DFT results

formula & space group & case & method & remark & result \\
\hline
HfN (hafnium nitride) & Fm$\bar{3}$m, cubic & random substitution of hafnium by tungsten, 2.9 defects per 100 lattice sites, i.e. 6% of the Hf sublattice, static lattice, directionally averaged & LDA + Kubo-Greenwood on PBEsol geometries & not checked against measurements & electrical resistivity in the T → 0 limit 21.0 micro-ohm cm; residual electrical resistivity normalized by defect concentration 7.3 μΩ cm per % of sites \\
RuAl (ruthenium aluminide) & Pm$\bar{3}$m, cubic & random substitution of aluminum by ruthenium, 6.1 defects per 100 lattice sites, i.e. 12% of the Al sublattice, static lattice, directionally averaged & LDA + Kubo-Greenwood on PBEsol geometries & not checked against measurements; run without spin, though such a defect may be magnetic & electrical resistivity in the T → 0 limit 53.0 micro-ohm cm; residual electrical resistivity normalized by defect concentration 8.6 μΩ cm per % of sites \\
TiSi & Pnma & randomly placed interstitial O atoms, 3.1 per 100 lattice sites, atoms at rest, averaged over directions & PBEsol + Kubo-Greenwood & not checked against measurements; may be somewhat high, as the method gives the perfect crystal a resistivity too; the host has few or slow carriers, so it may be off severalfold & electrical resistivity in the T → 0 limit 127 micro-ohm cm; residual electrical resistivity normalized by defect concentration 41 μΩ cm per % of sites \\
Al$_3$Li & Pm$\bar{3}$m, cubic & random vacancies on the Al sublattice, 5.8 defects per 100 lattice sites, i.e. 8% of the Al sublattice, static lattice, directionally averaged & LDA + Kubo-Greenwood on PBEsol geometries & not checked against measurements & electrical resistivity in the T → 0 limit 26.6 micro-ohm cm; residual electrical resistivity normalized by defect concentration 4.6 μΩ cm per % of sites \\
Rh$_2$Si & Pnma, orthorhombic & antisite mixing between the sublattices, direction-averaged, atomic motion neglected, long-range order 0.74, ordered limit 1, random limit 0 & r²SCAN + Kubo-Greenwood on PBEsol geometries & not checked against measurements; the perfect host distorts too & electrical resistivity in the T → 0 limit 147 micro-ohm cm \\
WC (tungsten carbide) & P$\bar{6}$m2, hexagonal & random substitution of carbon by nitrogen, 2.9 defects per 100 lattice sites, i.e. 6% of the C sublattice, static lattice, directionally averaged & LDA + Kubo-Greenwood on PBEsol geometries & not checked against measurements; the extrapolation to zero broadening is over 20% unsure; the cells have too few levels near the Fermi level for a sure extrapolation; may be somewhat high, as the method gives the perfect crystal a resistivity too & electrical resistivity in the T → 0 limit 5.8 micro-ohm cm; residual electrical resistivity normalized by defect concentration 2.0 μΩ cm per % of sites \\
WSi$_2$ (tungsten disilicide) & I4/mmm, tetragonal & random substitution of tungsten by silicon, 3.2 defects per 100 lattice sites, i.e. 10% of the W sublattice, static lattice, directionally averaged & LDA + Kubo-Greenwood on PBEsol geometries & not checked against measurements; the host has few or slow carriers, so it may be off severalfold & electrical resistivity in the T → 0 limit 268 micro-ohm cm; residual electrical resistivity normalized by defect concentration 84 μΩ cm per % of sites \\
amorphous Al2Lu & - & melt-quenched, atoms at rest & r²SCAN + Kubo-Greenwood on PBEsol geometries & this method missed its lab check on glasses; a learned potential made the glass & resistivity at 0 K 137 micro-ohm cm \\
Ni$_2$Al$_3$ & P$\bar{3}$m1, trigonal & antisite mixing between the sublattices, direction-averaged, atomic motion neglected, long-range order 0.75, ordered limit 1, random limit 0 & LDA + Kubo-Greenwood on PBEsol geometries & not checked against measurements & electrical resistivity in the T → 0 limit 64.5 micro-ohm cm \\
TaSi$_2$ (tantalum disilicide) & P6$_2$22, hexagonal & oxygen atoms inserted at random interstitial positions, 12.2 defects per 100 lattice sites, static lattice, directionally averaged & LDA + Kubo-Greenwood on PBEsol geometries & not checked against measurements; the interstitials may not be on their most stable site; another site could change it twofold or more & electrical resistivity in the T → 0 limit 257 micro-ohm cm; residual electrical resistivity normalized by defect concentration 21 μΩ cm per % of sites \\
Ru$_{80}$O$_{20}$ with an amorphous structure & - & generated by the melt-quench method, ionic motion neglected & LDA + Kubo-Greenwood on PBEsol geometries & the same calculation in r2SCAN missed its lab check on glasses; a learned potential made the glass & resistivity at 0 K 121 micro-ohm cm \\
NiAl (nickel monoaluminide) & Pm$\bar{3}$m, cubic & hydrogen atoms inserted at random interstitial positions, 11.8 defects per 100 lattice sites, static lattice, directionally averaged & LDA + Kubo-Greenwood on PBEsol geometries & not checked against measurements & electrical resistivity in the T → 0 limit 15.0 micro-ohm cm; residual electrical resistivity normalized by defect concentration 1.3 μΩ cm per % of sites \\
W2N & I41/amd & randomly placed Al atoms on W sites, 6.2 per 100 lattice sites, or 9% of the W sites, atoms at rest, averaged over directions & LDA + Kubo-Greenwood on PBEsol geometries & not checked against measurements & electrical resistivity in the T → 0 limit 93.6 micro-ohm cm; residual electrical resistivity normalized by defect concentration 15 μΩ cm per % of sites \\
TiAl & P4/mmm & randomly placed interstitial O atoms, 2.9 per 100 lattice sites, atoms at rest, averaged over directions & r²SCAN + Kubo-Greenwood on PBEsol geometries & not checked against measurements & electrical resistivity in the T → 0 limit 38.8 micro-ohm cm; residual electrical resistivity normalized by defect concentration 13 μΩ cm per % of sites \\
VSi2 & P6222 & randomly placed V atoms on Si sites, 12.2 per 100 lattice sites, or 18% of the Si sites, atoms at rest, averaged over directions & PBEsol + Kubo-Greenwood & not checked against measurements; the host has few or slow carriers, so it may be off severalfold & electrical resistivity in the T → 0 limit 201 micro-ohm cm; residual electrical resistivity normalized by defect concentration 17 μΩ cm per % of sites \\
IrSi (iridium monosilicide) & Pnma, orthorhombic & oxygen atoms inserted at random interstitial positions, 12.0 defects per 100 lattice sites, static lattice, directionally averaged & LDA + Kubo-Greenwood on PBEsol geometries & not checked against measurements; the true value may be far higher, owing to localization; part may come from the host's own distortion; a cell changed shape, which a film might not allow & electrical resistivity in the T → 0 limit 417 micro-ohm cm; residual electrical resistivity normalized by defect concentration 35 μΩ cm per % of sites \\
Ni$_2$Si (dinickel silicide) & Pnma, orthorhombic & antisite mixing between the sublattices, direction-averaged, atomic motion neglected, long-range order 0.74, ordered limit 1, random limit 0 & LDA + Kubo-Greenwood on PBEsol geometries & not checked against measurements; a cell changed shape, which a film might not allow & electrical resistivity in the T → 0 limit 80.6 micro-ohm cm \\
Ti & P63/mmc & randomly placed interstitial N atoms, 12.0 per 100 lattice sites, atoms at rest, averaged over directions & r²SCAN + Kubo-Greenwood on PBEsol geometries & not checked against measurements & electrical resistivity in the T → 0 limit 113 micro-ohm cm; residual electrical resistivity normalized by defect concentration 9.4 μΩ cm per % of sites \\
TaN (tantalum nitride) & P$\bar{6}$m2, hexagonal & random vacancies on the Ta sublattice, 2.9 defects per 100 lattice sites, i.e. 6% of the Ta sublattice, static lattice, directionally averaged & r²SCAN + Kubo-Greenwood on PBEsol geometries & not checked against measurements; the cells have too few levels near the Fermi level for a sure extrapolation; unreliable and perhaps mostly an artifact, as the method gives even the perfect crystal a sizable resistivity; the host has few or slow carriers, so it may be off severalfold & electrical resistivity in the T → 0 limit 705 micro-ohm cm; residual electrical resistivity normalized by defect concentration 240 μΩ cm per % of sites \\
MoSi$_2$ (molybdenum disilicide) & I4/mmm, tetragonal & random substitution of silicon by molybdenum, 5.8 defects per 100 lattice sites, i.e. 9% of the Si sublattice, static lattice, directionally averaged & LDA + Kubo-Greenwood on PBEsol geometries & not checked against measurements; the true value may be far higher, owing to localization; the host has few or slow carriers, so it may be off severalfold; run without spin, though such a defect may be magnetic & electrical resistivity in the T → 0 limit 388 micro-ohm cm; residual electrical resistivity normalized by defect concentration 67 μΩ cm per % of sites \\
Cu & Fm-3m & randomly placed Si atoms on Cu sites, 5.8 per 100 lattice sites, atoms at rest, averaged over directions & r²SCAN + Kubo-Greenwood on PBEsol geometries & not checked against measurements & electrical resistivity in the T → 0 limit 15.5 micro-ohm cm; residual electrical resistivity normalized by defect concentration 2.7 μΩ cm per % of sites \\
TiC & Fm-3m & randomly placed N atoms on C sites, 12.0 per 100 lattice sites, or 24% of the C sites, atoms at rest, averaged over directions & LDA + Kubo-Greenwood on PBEsol geometries & not checked against measurements; the extrapolation to zero broadening is over 20% unsure; unreliable and perhaps mostly an artifact, as the method gives even the perfect crystal a sizable resistivity & electrical resistivity in the T → 0 limit 14.7 micro-ohm cm; residual electrical resistivity normalized by defect concentration 1.2 μΩ cm per % of sites \\
Rh (rhodium metal) & Fm$\bar{3}$m, cubic & random substitution of rhodium by phosphorus, 2.9 defects per 100 lattice sites, static lattice, directionally averaged & LDA + Kubo-Greenwood on PBEsol geometries & not checked against measurements & electrical resistivity in the T → 0 limit 11.7 micro-ohm cm; residual electrical resistivity normalized by defect concentration 4.1 μΩ cm per % of sites \\
IrAl & Pm$\bar{3}$m, cubic & hydrogen atoms inserted at random interstitial positions, 2.8 defects per 100 lattice sites, static lattice, directionally averaged & r²SCAN + Kubo-Greenwood on PBEsol geometries & not checked against measurements; the extrapolation to zero broadening is over 20% unsure; spin-orbit coupling, which is left out, would probably raise it & electrical resistivity in the T → 0 limit 23.8 micro-ohm cm; residual electrical resistivity normalized by defect concentration 8.4 μΩ cm per % of sites \\